When Ta4V4Fe3Co (space group P4/nbm) is calculated with PBEsol, the electronic density of states near the Fermi level (within about 0.4 eV) is 1.242 states/eV per atom and the energy of mixing ΔE_mix (reference states: TaVCo and TaVFe, both in space group P4/nbm) is 0.684 meV/atom.
We ran LAK on the Si_Al defect in Al2Pt3Sr (space group P6/mmm) (25% Si doping) (remark: doubtful) and found that its electronic density of states near the Fermi level (within about 0.4 eV) is 0.288 states/eV per atom.
We ran PBEsol on GaPt4Sc5 (space group P4/mmm) and found that its electronic density of states near the Fermi level (within about 0.4 eV) is 0.622 states/eV per atom.
We ran HSE06 on the Zn_Cu defect (site 1 of 4) in Cu8ZrMg3 (space group P3m1) (1 out of 24) and found that its electronic density of states near the Fermi level (within about 0.4 eV) is 0.350 states/eV per atom.
We ran HSE06 on the Li_Re (q = 0) defect in ReLi2O3 (space group R-3c) (48-atom host supercell) (remark: doubtful: the run may have ended in a false, metastable or unconverged electronic or spin state) and found that its electronic density of states near the Fermi level (within about 0.4 eV) is 0.006 states/eV per atom and its cell spin magnetic moment is 10 μ_B.
We ran MVS on the V_S (q = 0) defect in shandite-type Tl2Pd3S2 (28-atom host supercell) and found that its electronic density of states near the Fermi level (within about 0.4 eV) is 0.514 states/eV per atom.
We ran TASK on Ge substituting for Ga in Ti4GaC2S (space group P-6m2) (1 in 4) and found that its electronic density of states near the Fermi level (within about 0.4 eV) is 0.299 states/eV per atom.
We ran TM on the Si_i (q = 0) defect in Sn2Si9C (space group P3m1) (36-atom host supercell) and found that its electronic density of states near the Fermi level (within about 0.4 eV) is 0.123 states/eV per atom.
We ran SOGGA11 on the Zr_Ni defect (8-fold site) in Ni4Ti3 (space group R-3) (6.25% Zr doping) and found that its electronic density of states near the Fermi level (within about 0.4 eV) is 1.065 states/eV per atom.
We ran r2SCAN+rVV10 on Fe2Ce5B6 (space group R-3m) (remark: doubtful: this method may have relaxed the cell to another structure than the given one) and found that its electronic density of states near the Fermi level (within about 0.4 eV) is 0.959 states/eV per atom.
When the Sn_Al defect in Al4Ga3Sr (space group P4/mmm) (1 out of 16) is calculated with HSE06, the electronic density of states near the Fermi level (within about 0.4 eV) is 0.234 states/eV per atom.
We ran rev-vdW-DF2 on Ti2PtPdIn2 (space group P-6m2) and found that its electronic density of states near the Fermi level (within about 0.4 eV) is 0.755 states/eV per atom.
When P substituting for Te (site 1 of 2) in Y8BTe4Se3 (space group R-3m) (1 in 8) is calculated with r2SCAN, the electronic density of states near the Fermi level (within about 0.4 eV) is 0.324 states/eV per atom.
When a neutral Ni-on-Cu antisite in Co4NiCu3 (space group R-3m) (32-atom cell) is calculated with r2SCAN, the electronic density of states near the Fermi level (within about 0.4 eV) is 0.815 states/eV per atom, the spin polarization ratio near the Fermi energy is -66.67 %, the cell spin magnetic moment is 32.09 μ_B and the highest spin magnetic moment among all atomic sites is 1.969 μ_B.
When the As_Ni defect (11-fold site) in dinickel germanide (Ni2Ge) (space group P63/mmc) (1 out of 24) is calculated with MS-PBEl, the electronic density of states near the Fermi level (within about 0.4 eV) is 0.516 states/eV per atom.
We ran PBEsol on As substituting for Pb in Ag5Pb2O6 (space group P-31m) (25% As) and found that its electronic density of states near the Fermi level (within about 0.4 eV) is 0.091 states/eV per atom.
We ran HSE12s on SnAu5 (space group R32) and found that its electronic density of states near the Fermi level (within about 0.4 eV) is 0.220 states/eV per atom.
When the C_i (q = 0) defect in ZnCu14Au (space group Amm2) (48-atom host supercell) is calculated with r2SCAN+SOC, the electronic density of states near the Fermi level (within about 0.4 eV) is 0.286 states/eV per atom.
We ran HISS on Fe4La4Si3Ge5 (space group Cm) and found that its electronic density of states near the Fermi level (within about 0.4 eV) is 0.340 states/eV per atom.
We ran HISS on the Mn_Ir defect (site 3 of 3) in NiIr4Ca2P3 (space group P-4m2) (1 out of 12) and found that its electronic density of states near the Fermi level (within about 0.4 eV) is 0.245 states/eV per atom, its spin polarization ratio near the Fermi energy is -5.87 %, its cell spin magnetic moment is 7.773 μ_B and its highest spin magnetic moment among all atomic sites is 3.876 μ_B.
When the Mg_Mo (q = 0) defect in Rh2MoMg (space group P4/mmm) (32-atom host supercell) is calculated with HISS, the electronic density of states near the Fermi level (within about 0.4 eV) is 0.440 states/eV per atom.
When Rh3Si (space group I4/mcm) is calculated with r2SCAN+SOC, the electronic density of states near the Fermi level (within about 0.4 eV) is 0.801 states/eV per atom.
We ran BEEF-vdW on the N_C defect (site 1 of 2) in Zr5C4O (space group C2/m) (1 out of 12) and found that its electronic density of states near the Fermi level (within about 0.4 eV) is 0.307 states/eV per atom.
We ran MS-B86bl on Co4Rh3 (space group R3m) and found that its electronic density of states near the Fermi level (within about 0.4 eV) is 1.109 states/eV per atom, its spin polarization ratio near the Fermi energy is -33.49 % and its highest spin magnetic moment among all atomic sites is 2.049 μ_B.
When Pd2MoGe3 (space group Pmc21) is calculated with HSE12s, the electronic density of states near the Fermi level (within about 0.4 eV) is 0.247 states/eV per atom.
We ran HSE06 on the V_Mg (q = 0) defect (4-fold site) in BiPdMg4 (space group C2/c) (24-atom host supercell) and found that its electronic density of states near the Fermi level (within about 0.4 eV) is 0.291 states/eV per atom.
When a neutral Sn vacancy (next to 3 Au and 3 Cu) in CoAu2CuSn4 (space group P3m1) (32-atom cell) is calculated with rMS-RPBEl, the electronic density of states near the Fermi level (within about 0.4 eV) is 0.527 states/eV per atom.
We ran vdW-DF-cx on HfNbInC (space group P-3m1) and found that its electronic density of states near the Fermi level (within about 0.4 eV) is 0.346 states/eV per atom.
When Ge substituting for Si (5-fold site) in SrCuSi3 (space group I4mm) (1 in 27) is calculated with optB88-vdW, the electronic density of states near the Fermi level (within about 0.4 eV) is 0.221 states/eV per atom.
We ran r2SCAN on the H_i (q = 0) defect in Zn15Rh (space group P312) (48-atom host supercell) and found that its electronic density of states near the Fermi level (within about 0.4 eV) is 0.210 states/eV per atom.
We ran MGGAC on the Co_Cr defect (4-fold site) in Cr5CuSe8 (space group I-4m2) (1 out of 10) and found that its electronic density of states near the Fermi level (within about 0.4 eV) is 0.248 states/eV per atom, its spin polarization ratio near the Fermi energy is 75.58 %, its cell spin magnetic moment is 29.02 μ_B and its highest spin magnetic moment among all atomic sites is 3.512 μ_B.
When the V_Ag (q = 0) defect (14-fold site) in Ag3Mg4Ge (space group R-3m) (32-atom host supercell) is calculated with HSE06, the electronic density of states near the Fermi level (within about 0.4 eV) is 0.244 states/eV per atom.